optB88-vdW//rev-vdW-DF2 run on nickel monosilicide(011) surface in Pnma, outer planes as cut: Si2/Si2/Ni2/Ni2 at depths of 0.0/1.0/1.7/2.1 Å, axes: 5.2 × 3.4 × 5.6 Å (remark: not checked against measurements; the surface reconstructs far from this termination) finished: specific surface energy (at mid-range chemical potentials) = 1.8 J m⁻²
HSE06-D3(BJ)//r2SCAN+rVV10 run on otherwise H-covered Si0.25Ge0.75(001)-2×1, reaction SiHCl3(g) → SiHCl2* + Cl* (dissociative adsorption) at the two atoms of one dimer (bare Si and bare Si), 2.51 nm² cell (remark: r2SCAN+rVV10 missed its lab check on barriers; one random arrangement of the alloy) finished: activation barrier relative to the adsorbed state = 0.21 eV, apparent activation energy (TS relative to the separated reactants) = -0.35 eV, barrier for the reverse reaction = 2.24 eV, energetic span of the reaction path (largest rise from any state to a later one) = 0.21 eV
r2SCAN+rVV10//rev-vdW-DF2 run on breakdown of C2H5 already adsorbed on molybdenum (321) into CH3* and CH2* (remark: not checked against measurements) finished: surface reaction energy ΔE, each adsorbate in its own cell = -0.34 eV
r2SCAN ΔSCF on r2SCAN+rVV10 geometries run on bare α-Al2O3(0001), C atom (in CH3; bonded to 3 H, and to Al of the surface) of reacted AlMe2(OiPr) (split into C4H10AlO (on Al and O) and CH3 (on Al)), coverage 0.73 per nm² (remark: not checked against measurements; other products may be lower) finished: C 1s core-electron binding energy shift (ΔCEBE) relative to C attached to 3 H and Al in an isolated (CH3)2AlOCH(CH3)2 molecule = -0.68 eV, initial-state part of the C 1s shift (relative to C bonded to 3 H and Al in gaseous AlMe2(OiPr)) = 0.31 eV, final-state (screening) part of the C 1s shift (relative to C bonded to 3 H and Al in gaseous AlMe2(OiPr)) = -0.99 eV
rev-vdW-DF2 run on CH3CH(CH3)OH adsorbed on Ir(111) finished: zero-point energy change on adsorption (ΔZPE) = 0.02 eV, Bader net charge Q_ads = 0.10 e, Δφ on adsorption at 1.03 nm² per adsorbate = -1.07 eV, largest harmonic frequency of the adsorbed species = 3491 1/cm
CCSD(T)//ωB97X-D3(BJ) run on gas-phase dissociation InEtCl → InEt + Cl (remark: not checked against measurements) finished: BDE(0 K) = 2.81 eV
transition-state theory with Eckart tunneling on PW6B95-D3(BJ)//ωB97X-D3(BJ) run on gas-phase ligand-exchange reaction MoCl5 + SiH(CH3)3 → MoHCl4 + SiCl(CH3)3 (remark: not checked against measurements) finished: common logarithm of the high-pressure limiting rate coefficient in cm³ molecule⁻¹ s⁻¹ at 100 °C = -17.1, common logarithm of the high-pressure limiting rate coefficient in cm³ molecule⁻¹ s⁻¹ at 200 °C = -16.7, common logarithm of the high-pressure limiting rate coefficient in cm³ molecule⁻¹ s⁻¹ at 300 °C = -16.4, common logarithm of the high-pressure limiting rate coefficient in cm³ molecule⁻¹ s⁻¹ at 400 °C = -16.1
PBE0-D3(BJ)//ωB97X-D3(BJ) run on the gas-phase dissociative ionization e⁻ + Te(NMe2)2 → Te(NMe2) + NMe2⁺ + 2 e⁻ (remark: not checked against measurements; a ground state's spin is unsure; the ion is taken intact, though it has a lower isomer) finished: thermochemical onset at 0 K = 10.32 eV